DFT results

threefold-coordinated Si atom with one dangling bond and three O neighbours, near the interface between SiO2 and Si0.75Ge0.25(001) strained to the Si lattice, 3.6 Å into the amorphous SiO2 from interface 2, total charge 0, reaction: Si-H + HCl → Si-Cl + H2 by HISS (remark: one path at one site in one model; not checked against measurements) -> forward reaction barrier 1.85 eV, energy of the transition state relative to the final state 2.25 eV, reaction energy (negative = exothermic) -0.40 eV
unsaturated bond on a Ge atom bonded to three other Ge atoms, close to the interface of Al2O3 on Ge(001), 0.6 Å into the Ge from interface 2, the lower (001) face of Ge against Al2O3, total charge 0, reaction: Ge• + H2O → Ge-OH + H by r2SCAN meta-GGA (remark: one path at one site in one model; the bonds that change differ from those named; the released atom ends up bonded, not free; the start is hardly a minimum; not checked against measurements) -> forward reaction barrier 0.00 eV
an N dangling bond (backed by two Si and one Ga) near the interface of Si3N4 on the polar faces of Al0.25Ga0.75N, 1.4 Å into the amorphous Si3N4 from interface 1, the metal face, (0001), of Al0.25Ga0.75N against Si3N4, total charge +1, reaction: N-H + H on an anion → bare N + H2 by r2SCAN meta-GGA (remark: one path at one site in one model; a lower spin state wasn't relaxed; not checked against measurements) -> forward reaction barrier 4.49 eV
N dangling bond (backed by two Si) near the interface of Si3N4 on Si(001), 1.6 Å into the amorphous Si3N4 from interface 1, total charge +1, reaction: among the atoms of N-H + H on an anion, a step that breaks Si-Si, N-H and N-H and forms Si-N, Si-H and N-H by r2SCAN meta-GGA (remark: one path at one site in one model; a more direct path may be much lower; more than one step, with one saddle converged; not checked against measurements) -> forward reaction barrier 3.58 eV, energy of the transition state relative to the final state 4.16 eV
a regular Hf-O bond near the interface of amorphous HfO2 on amorphous In2O3, 2.0 Å into the amorphous HfO2 from interface 1, total charge 0, reaction: among the atoms of Hf-O + HF, a step that breaks In-O, In-O, In-O, In-O, In-O, Hf-O, Hf-O, Hf-F, Hf-O, Hf-O and Hf-F and forms In-O, In-O, In-O, In-O, Hf-O, Hf-O, Hf-F, Hf-F, Hf-O and Hf-O by RPBE (remark: one path at one site in one model; a more direct path may be much lower; may include a change elsewhere in the stack; not checked against measurements) -> forward reaction barrier 1.43 eV, energy of the transition state relative to the final state 1.02 eV
dangling bond of N3≡Si• type near the Si3N4 interface with both polar faces of GaN, 1.0 Å into the amorphous Si3N4 from interface 2, the N face, (000-1), of GaN against Si3N4, total charge 0, reaction: Si• + HF → Si-F + H by RPBE (remark: one path at one site in one model; the released atom ends up bonded, not free; not checked against measurements) -> forward reaction barrier 0.26 eV
Si4O5N2 layer on Si(001), Si dangling bond (backed by three Si, a model of the Pb1 centre) near the interface, 1.0 Å into the Si from interface 2, total charge 0, reaction: Si-H + HF → Si-F + H2 by HSE06 hybrid DFT (remark: one path at one site in one model; not checked against measurements) -> forward reaction barrier 1.41 eV, energy of the transition state relative to the final state 1.82 eV, reaction energy (negative = exothermic) -0.41 eV
an O vacancy near the interface of monoclinic HfO2(001) on amorphous SiO2, 2.2 Å into the amorphous SiO2 from interface 1, total charge +1, reaction: among the atoms of Si-H-Si, a step that breaks Hf-O, Hf-O, Si-O, Si-O and Si-H and forms Si-Si and O-H by HSE06 hybrid DFT (remark: one path at one site in one model; a more direct path may be much lower; may include a change elsewhere in the stack; not checked against measurements) -> forward reaction barrier 3.48 eV
an O vacancy near the interface of amorphous La2O3 on amorphous SiO2, 1.8 Å into the amorphous La2O3 from interface 1, total charge 0, reaction: the O vacancy + H2 → 2 H on its cations by HISS (remark: one path at one site in one model; a lower spin state wasn't relaxed; not checked against measurements) -> forward reaction barrier 0.22 eV
O dangling bond (backed by one Ge) near the interface of GeO2 on Ge(001), 5.0 Å into the amorphous GeO2 from interface 2, total charge 0, reaction: O-H → bare O + H on a nearby anion by HSE06 hybrid DFT (remark: one path at one site in one model; not checked against measurements) -> forward reaction barrier 1.97 eV, energy of the transition state relative to the final state 0.21 eV, reaction energy (negative = exothermic) 1.76 eV
unsaturated bond on a Si atom bonded to three other Si atoms, close to the interface of Si2N2O on Si(001), 1.0 Å into the Si from interface 2, total charge +1, reaction: Si-H + H in a bond of the channel → bare Si + H2 by HISS (remark: one path at one site in one model; the H2 is bound to the site; the reactants have a lower arrangement; the same calculation in HSE06 missed its lab check) -> forward reaction barrier 0.92 eV, reaction energy (negative = exothermic) 0.55 eV
an O vacancy near the interface of amorphous HfO2 on amorphous In3GaZn2O8, 1.2 Å into the amorphous HfO2 from interface 2, total charge +2, reaction: H in the O vacancy + H on a nearby anion → the vacancy + H2 by HISS (remark: one path at one site in one model; an end point may not be fully relaxed; may include a change elsewhere in the stack; the reactants have a lower arrangement; not checked against measurements) -> forward reaction barrier 0.78 eV, reaction energy (negative = exothermic) 0.51 eV
regular O atom near the interface of amorphous Al2O3 on bixbyite In2O3(001), 5.2 Å into the amorphous Al2O3 from interface 1, total charge +1, reaction: among the atoms of O-H, a step that breaks Al-O, Al-O and O-H and forms In-O, Al-O, Al-O, Al-O and O-H by HSE06 hybrid DFT (remark: one path at one site in one model; a more direct path may be much lower; not checked against measurements) -> forward reaction barrier 0.79 eV, energy of the transition state relative to the final state 1.37 eV
•N≡Ga3 center near the interface of Al2O3 on GaN(0001), 1.1 Å into the GaN from interface 2, the N face, (000-1), of GaN against Al2O3, total charge 0, reaction: among the atoms of N• + H2, a step that breaks N-H and forms N-H by RPBE (remark: one path at one site in one model; a more direct path may be much lower; not checked against measurements) -> forward reaction barrier 0.53 eV, energy of the transition state relative to the final state 0.53 eV
Si dangling bond backed by two C and one N near the nitrided SiO$_{2}$/4H-SiC(11$\bar{2}$0) interface, 0.6 Å into the 4H-SiC from interface 2, total charge 0, reaction: Si-H + H2O → Si-OH + H2 by RPBE (remark: one path at one site in one model; an end point may not be fully relaxed; not checked against measurements) -> forward reaction barrier 0.38 eV, energy of the transition state relative to the final state 2.46 eV, reaction energy (negative = exothermic) -2.08 eV
an O vacancy near the interface of amorphous SiO2 on amorphous InGaZnO4, 2.2 Å into the amorphous InGaZnO4 from interface 2, total charge +1, reaction: H in the O vacancy → the vacancy + H on a nearby anion by r2SCAN meta-GGA (remark: one path at one site in one model; not checked against measurements) -> forward reaction barrier 1.20 eV